Simulation summary

Crystal & Space group & Method & Phonon free energy at 50 K [meV atom⁻¹] & Phonon free energy at 100 K [meV atom⁻¹] & Phonon free energy at 200 K [meV atom⁻¹] & Phonon free energy at 298 K [meV atom⁻¹] & Phonon free energy at 600 K [meV atom⁻¹] & Phonon free energy at 1000 K [meV atom⁻¹] \\
\hline
Ti8CN7 & Fm-3m & r2SCAN meta-GGA & 75 & 75 & 70 & 58 & -12 & -160 \\
trigonal BaGaSb & P3m1 & r2SCAN+rVV10 & 18 & 11 & -17 & -58 & -227 & -510 \\
AsI3 & R-3 & r2SCAN+rVV10 & 14 & 4 & -31 & -78 & -266 & -576 \\
SrP2S6 & C2/c & r2SCAN+rVV10 & 47 & 43 & 27 & 1 & -116 & -330 \\
GaGeTe & R-3m & r2SCAN+rVV10 & 28 & 22 & -1 & -35 & -181 & -436 \\
cubic SrZr$_3$O$_4$F$_6$ & Fm$\bar{3}$m & r2SCAN meta-GGA & 60 & 59 & 50 & 33 & -56 & -231 \\
orthorhombic BaCr$_2$O$_4$ & Pmmn & r2SCAN+U & 67 & 65 & 57 & 42 & -42 & -207 \\
rhombohedral SiAsSe$_3$ & R$\bar{3}$ & r2SCAN+rVV10 & 33 & 27 & 5 & -28 & -170 & -417 \\
tetragonal VAu$_4$ & I4/m & r2SCAN meta-GGA & 19 & 12 & -17 & -57 & -225 & -507 \\
orthorhombic DyZn$_2$ & Imma & r2SCAN meta-GGA & 22 & 16 & -9 & -46 & -203 & -470 \\
rhombohedral Mg$_2$MnAl$_3$S$_8$ & R$\bar{3}$m & r2SCAN meta-GGA & 47 & 45 & 34 & 13 & -90 & -285 \\
rhombohedral MgIn$_4$SnSe$_8$ & R3m & r2SCAN+rVV10 & 22 & 16 & -10 & -48 & -206 & -477 \\
rhombohedral LuSF & R$\bar{3}$m & r2SCAN meta-GGA & 40 & 37 & 21 & -4 & -124 & -341 \\
monoclinic CaIn$_2$SnTe$_4$ & P2/m & r2SCAN+rVV10 & 15 & 6 & -28 & -73 & -256 & -559 \\
tetragonal AgBiCu$_2$F$_8$ & I422 & r2SCAN meta-GGA & 42 & 39 & 22 & -4 & -124 & -341 \\
tetragonal Mg$_2$HgCdSe$_4$ & I$\bar{4}$2m & r2SCAN+rVV10 & 27 & 20 & -4 & -40 & -193 & -454 \\
Ba2SeF2 & I4/mmm & r2SCAN+rVV10 & 28 & 23 & 1 & -31 & -175 & -425 \\
tetragonal BaSm$_2$PdO$_5$ & P4/mbm & r2SCAN meta-GGA & 51 & 48 & 35 & 12 & -96 & -296 \\
LaAuO2 & Immm & r2SCAN meta-GGA & 46 & 42 & 25 & -1 & -120 & -336 \\
MgZn2S3 & Cmc21 & r2SCAN meta-GGA & 41 & 38 & 24 & -1 & -117 & -329 \\
tetragonal Cu$_2$MgMnS$_4$ & I$\bar{4}$2m & r2SCAN meta-GGA & 38 & 35 & 18 & -8 & -131 & -352 \\
cubic barium telluride & Pm$\bar{3}$m & r2SCAN+rVV10 & 12 & 1 & -35 & -84 & -277 & -595 \\
SrCa3Ge2 & Pmc21 & r2SCAN meta-GGA & 24 & 19 & -4 & -38 & -188 & -446 \\
monoclinic Cu$_2$In$_2$TeS$_3$ & C2 & r2SCAN meta-GGA & 30 & 25 & 4 & -29 & -170 & -417 \\